Calculated properties

titanium silicide TiSi₂ (Cmcm, No. 63), Ge at the Si position (GeSi), Si 4c site with nearest-neighbor Si at 2.38 Å by DFT (PBEsol) (remark: not checked against measurements) -> formation energy relative to the most stable Ge site in the extreme Ti-rich limit, where a native defect has zero formation energy 0.00 eV, formation energy relative to the most stable Ge site in the extreme Si-rich limit, where a native defect has zero formation energy 0.00 eV, formation energy above that of the most favorable Ge site, for chemical potentials at the middle of their allowed range 0.00 eV
Ti (P63/mmc), interstitial H, most stable site, H taken from H2 gas by PBEsol on rescaled r²SCAN geometries -> energy of solution ΔE_sol (ZPE not included) -0.59 eV, solution energy with zero-point vibrational energy (ZPVE) evaluated at the r2SCAN level -0.55 eV
β-Si3N4(0001) with 6.0 OH and 6.0 NH per nm², carrying the product of Mo(CO)6 → Mo(CO)5* + CO, reaction Mo(CO)5* + H2 → Mo(CO)4(H2)* + CO, 1.50 nm² surface unit cell, gas-phase pressure of 10 Pa by transition-state theory on r²SCAN+rVV10 (remark: not checked against measurements; the ligand could probably leave far faster unaided; the slab has a lower form) -> log10 of the net turnover frequency in s⁻¹ at 150 °C, neglecting competing reactions -8.0, log10 of the net turnover frequency in s⁻¹ at 250 °C, neglecting competing reactions -5.2, log10 of the net turnover frequency in s⁻¹ at 350 °C, neglecting competing reactions -3.3, log10 of the net turnover frequency in s⁻¹ at 450 °C, neglecting competing reactions -2.0
conversion of adsorbed CH₃C(C)C(CH)CH₃ and adsorbed oxygen into adsorbed CH₃C(C)C(C)CH₃ and adsorbed OH on Ru(101̄1) by rev-vdW-DF2 -> breaking C-H bond distance at the TS 1.48 angstrom, d(H–O) at the transition state for the incipient bond 1.30 angstrom, magnitude of the imaginary frequency at the transition state in the rigid-slab approximation 1644 cm-1, net Bader charge of the adsorbate at the transition state -1.61 e, ZPE correction to the forward barrier -0.13 eV
Ti(OiPr)4 adsorbed on 4H-SiC(0001), with one OH on each top Si atom, adsorbed without dissociation, 0.56/nm² by HSE06-D3//r²SCAN+rVV10 (remark: not checked against measurements; an idealized termination) -> adsorption energy (negative if bound) -1.17 eV
Gd substituting for Hf paired with an O vacancy at the 180° domain wall on (010) in polar orthorhombic (Pca2₁) HfO₂, unreversed tetragonal mode, in-register polar layers, q = +1, pair at nonpolar parent positions (0, 0, 0) and (0.25, -0.25, 0.25), O site (CN = 3), A_DW = 53 Å² per pair by LDA on r²SCAN+rVV10 geometries (remark: not checked against measurements; uncorrected for its images' field, which can attract the wall; the defect changes its form as the wall passes) -> abs(E_domain 1 − E_domain 2) of the defect 0.110 eV
platinum silicide PtSi (Pnma, No. 62), vacancies created by randomly removing Si atoms, defect-to-lattice-site ratio 6.0:100, corresponding to 12% of the silicon positions by r²SCAN on PBEsol geometries (remark: the perfect host distorts too; a cell changed shape, which a film might not allow) -> density of states at the Fermi level 0.23 states/(eV atom)
pristine (100) surface of TiN, reaction TiCl4 → TiCl3* + Cl* at a full inhibitor layer of acetylacetone (enol) (bound by Hacac → C5H7O2* + ½ H2; 3.4 per nm²), 1.78 nm² supercell by r²SCAN+rVV10 -> shorter forming-or-breaking Ti-Cl distance at the TS 2.47 angstrom, reacting Ti-Cl distance at the transition state (longer of two) 2.93 angstrom
nickel silicide NiSi₂ (Fm3̄m, No. 225), Ti at an interstitial site (Tiᵢ) by r²SCAN + defect scattering theory (remark: not checked against measurements; the real crystal may never be dilute in its defects) -> dρ_0/dc (c → 0) 11.9 μΩ cm per at.%
reaction Hhfac* → hfac* + H* on Cu(111), Hhfac: hexafluoroacetylacetone (enol), hfac: hexafluoroacetylacetonate by RPBE//rev-vdW-DF2 (remark: not checked against measurements) -> reaction energy relative to isolated adsorbed species, without coadsorbate interactions 0.38 eV
zinc blende GaN co-doped with 16.7% Zn and 16.7% Zr on the cation sites, fully relaxed, single Ga₃₂Zn₈Zr₈N₄₈ SQS by DFT (r2SCAN) (remark: not checked against measurements) -> a-axis lattice constant 4.597 angstrom
Σ17 (410) symmetric tilt CSL boundary about the [001] axis in fcc Ag by DFT (PBEsol) (remark: the same calculation in r2SCAN missed its lab check) -> specific grain boundary energy 0.671 J m⁻²
otherwise hydrogen-terminated Si(110) surface, band of the bend of SiH bonded to three Si (4 modes per cell) at the reacting site after the step SiH2Cl2(g) → SiH2Cl* + Cl* (at two bonded surface atoms (bare Si and bare Si)), cell area 1.3 nm² by DFT (PBEsol) (remark: not checked against measurements; the product may have lower forms) -> I_IR per cell (E ⊥ surface) 1.5 km/mol
rutile SnO₂ (P4₂/mnm, No. 136), Sn-site vacancy (VSn), charge -2, spin 1, about Ci symmetry, nucleus: Sn with 6 O at 1.96 to 2.10 Å, 3.83 Å from the atom with the most spin, mean of 2 alike by hybrid DFT (HSE06) (remark: this charge is never the stable one; the isotropic part lacks core polarization) -> ¹¹⁹Sn isotropic hyperfine parameter 7.55 MHz, anisotropic ¹¹⁹Sn hyperfine coupling constant b (A∥ = a + 2b) -0.24 MHz
transformation of surface-bound Ta(NH₃)Cl into surface-bound Ta(HCl)(NH₂) on the nitrogen-terminated (101̄1) face of epsilon-TaN by rev-vdW-DF2 (remark: this method puts whole depositions too far uphill) -> reaction energy relative to isolated adsorbed species, without coadsorbate interactions 1.54 eV
Pca2_1 Hf₀.₅Zr₀.₅O₂:(Gd,Ga) with 3.12% Gd and 3.12% Ga on the cation sublattice and 1.56% charge-compensating V_O on the O sublattice, zero stress, single Hf₁₅Zr₁₅GdGaO₆₃ SQS, single domain, axis 1 ∥ long axis, axis 3 ∥ P (fluorite reference) by DFT (LDA) (remark: not checked against measurements) -> stiffness tensor element c44 77 GPa, stiffness tensor element c55 79 GPa, stiffness tensor element c66 119 GPa
non-crystalline In–Ga–Zn oxide with [In]:[Ga]:[Zn] = 4:2:3, In atom (with a share of the trapped electrons; neighbours O at 2.11, 2.15, 2.27 and 2.45 Å; nearest metal Ga at 2.71 Å; 1.77 Å from the defect) at an O vacancy holding one H (charge -1; as H on metal; the missing O was bonded to 1 In, 1 Ga and 1 Zn; nearest metals Ga at 1.4 Å, In at 1.8 Å, Zn at 2.2 Å, In at 3.2 Å and Zn at 3.3 Å) by HSE06 ΔSCF on r²SCAN geometries (remark: not checked against measurements; a learned potential made the glass; it may ionize in a larger cell; metals trap two of the electrons, and in HSE06 such forms are almost never as stable as charge +1; without the cell's charged background, about 0.2 eV higher per unit of positive charge) -> In 3d core-level binding energy shift relative to the In average in the defect-free film -0.46 eV
GeS₂ (amorphous), reaction Ge-S + HF → Ge-F + H-S of one molecule with one Ge-S bond, for one 2.35 Å Ge–S bond chosen for its low-energy transition state, attacked Ge coordinated by 2 S, leaving S by 2 Ge, Ge–S–Ge angle 83° by PBE0-D3(BJ) on r²SCAN+rVV10 geometries (remark: the same calculation in r2SCAN+rVV10 missed its lab check on reaction energies; a learned potential made the glass; the attacked bond doesn't fully break) -> energy of reaction from the separated gas molecule and glass, negative when energetically favored -0.36 eV
CuSe (Cmcm), r2SCAN structure, axes a < b < c by r²SCAN + Boltzmann transport with a constant mean free path (remark: this method missed its lab check; so anisotropic that a polycrystal's value can lie far from the mean) -> single-band carrier concentration at 295 K from the absolute value of the mean R_H 1.10 ×10²² cm⁻³, Hall mobility per nanometre of carrier mean free path (T = 295 K) 2.32 cm²/Vs
decomposition of surface-bound RuF₄ to RuF₃* and F* on Ru/Si-terminated CsCl-type RuSi (110) by RPBE//rev-vdW-DF2 (remark: the barrier may be too low, as DFT didn't follow the whole path; the barrier may be far too high, as the path may not begin at the reactant's lowest pose) -> forward barrier E_a,fwd, referenced to the adsorbed reactant 0.66 eV
unsupported 5-cation-layer Hf₀.₅Zr₀.₅O₂ (101) slab cleaved from the monoclinic P21/c phase, alternately stacked hafnium and zirconium planes, uncoated by r²SCAN+rVV10 (remark: not checked against measurements; the k-mesh can miss a band edge) -> ionization energy of the surface with the higher vacuum level 7.29 eV, ionisation energy on the lower-vacuum-level side 6.60 eV, E_EA on the high-vacuum-level side of the film 2.89 eV, EA (lower-vacuum-level face) 2.20 eV, calculated E_g (counting any surface states) 4.40 eV
rupture of the Si–O bond of the HSQ model compound SiH(OSiH₃)₂–OSiH₃ by the OH⁻ anion in aqueous media, explicit solvation by 3 further H2O, 1 mol dm⁻³ etchant, by an associative mechanism by PBE0-D3(BJ)/SMD//B3LYP-D4 (remark: this method missed its lab check; the change with temperature is unreliable) -> per-bond log10 TST rate (rate in s⁻¹) for 1 M etchant at T = 80 °C 4.7
amorphous InGaZnO₄ with a low mass density of 5.53 g cm⁻³, O atom (bonded to 1 In, 1 Ga and 2 Zn at 1.91 to 2.09 Å), undefected host, quenched structure no. 4 by DFT (r2SCAN) (remark: such values missed their lab check; a learned potential made the glass) -> ¹⁷O quadrupole coupling constant (C_Q) 2.35 MHz, EFG asymmetry parameter η 0.29
gaseous TiOI2, name: diiodooxotitanium by r²SCAN-D4//ωB97X-D3(BJ) (remark: not checked against measurements; probably a little low, as the bonds to iodine come out too short) -> vertical electron affinity 2.38 eV, negative-ion vertical detachment energy 2.79 eV
non-crystalline In–Ga–Zn oxide with [In]:[Ga]:[Zn] = 2:1:1, O atom (bonded to 3 In and 1 Ga; 3.30 Å from the defect) at interstitial H (charge -1; as a hydroxyl; nearest metals Ga at 2.5 Å, Ga at 2.6 Å, In at 2.7 Å, In at 2.7 Å and In at 2.8 Å) by HSE06 on r²SCAN geometries (remark: such values missed their lab check; a learned potential made the glass; metals trap two of the electrons, and in HSE06 such forms are almost never as stable as charge +1; includes a lasting rearrangement of the glass) -> ¹⁷O quadrupole coupling constant (C_Q) -3.40 MHz
gas-phase ion-pair formation e⁻ + SiPh(OMe)2 → Si(OMe)2⁺ + Ph⁻ + e⁻ by r²SCAN-D4//ωB97X-D3(BJ) (remark: not checked against measurements) -> minimum energy thermochemically required for the reaction at 0 K 9.63 eV
Au-for-Cu substitution in amorphous Cu₅₀Ta₅₀, site-averaged by DFT (r2SCAN) (remark: not checked against measurements; a learned potential made the glass; only 2 sites gave a value; sites were chosen for an easy hop of the host's atom) -> binding energy to a neighboring Cu vacancy (positive = attractive) 0.13 eV, hopping barrier to a neighbouring vacant Cu site 0.62 eV
Li + Rh system (two neutral atoms in free space), zero of energy at infinitely separated atoms, lowest electronic state obtained by scalar-relativistic ωB97M-V (remark: not checked against measurements) -> pair potential V(r) at r = 0.1 Å 9136.3 eV, pair potential V(r) at r = 0.125 Å 6291.7 eV, pair potential V(r) at r = 0.15 Å 4553.5 eV, pair potential V(r) at r = 0.2 Å 2671.9 eV, pair potential V(r) at r = 0.25 Å 1733.6 eV, pair potential V(r) at r = 0.3 Å 1173.2 eV
fluorinated α-Al₂O₃ (0001) surface with an F coverage of 10.2 nm⁻², reaction Al* + 3 F* + Ga(NMe2)3(g) → Al vacancy + AlF2(NMe2)(g) + GaF(NMe2)2(g) at a top Al atom (originally bonded to 3 F and 3 O), restructured surface, 1.37 nm² supercell by RPBE//r²SCAN+rVV10 (remark: r2SCAN+rVV10 missed its lab check on which materials etch; the starting site has a lower form; the surface has many rebuilt forms, and lower ones may exist) -> overall reaction energy, normalized per atom removed 2.86 eV
ScF₃(100) surface at its five-coordinated site, ligand transfer F* + Hacac → acac* + HF, which hands acac to a top Sc atom (originally bonded to 5 F), 1.62 nm² surface cell by ωB97M-V//r²SCAN+rVV10 (remark: r2SCAN+rVV10 missed its lab check on barriers; a higher saddle may lie on the way; a lower path may exist) -> activation energy from the adsorbed state 1.01 eV, energy of the TS referenced to the separated reactants -0.93 eV, energy barrier of the back reaction from the adsorbed products 0.95 eV, overall barrier height with desorption, max(E_j − E_i) for state j after state i 1.01 eV
Ge, substitutional B atom complexed with O at an interstitial site (B_Ge–Oᵢ), defect charge -1, lattice constants taken from experiment by DFT (r2SCAN) (remark: such values missed their lab check; one k-point can split like atoms by about 0.3 eV) -> ΔE_B(Ge 2p) w.r.t. perfect bulk (initial-state approx., 1 atom, 2.3 Å from defect center) -0.60 eV, ΔE_B(Ge 2p) w.r.t. perfect bulk (initial-state approx., 1 atom, 2.4 Å from defect center) -0.22 eV, initial-state Ge 2p core-level shift (CLS) in binding energy vs. pristine bulk, mean over 2 atoms 2.5 Å from the defect centre -0.54 eV, average initial-state Ge 2p core-level shift (CLS, binding-energy scale) from pristine bulk for 2 atoms in the shell 3.7 Å from the defect center, lower in value of the shell's 2 environments -0.30 eV, mean Ge 2p BE shift vs. defect-free bulk in the initial-state approximation (2 atoms 3.7 Å from the defect centre, higher-valued of 2 groups at this distance) -0.20 eV, ΔE_B(Ge 2p) w.r.t. perfect bulk (initial-state approx., 1 atom, 3.9 Å from defect center) -0.24 eV
amorphous oxide of Ga and Zn in the atomic ratio 5:1, H atom (no metal; nearest O at 2.62 and 2.70 Å; H at 0.746 Å) at an O vacancy holding two H (charge +1; as H2; the missing O was bonded to 3 Ga; nearest metals Ga at 1.7 Å, Ga at 2.6 Å, Ga at 2.8 Å, Ga at 2.9 Å and Ga at 3.4 Å) by LAK on r²SCAN geometries (remark: a learned potential made the glass; this form is never the stable one in HSE06) -> s contribution to the local spin moment in the PAW sphere 0.004 electrons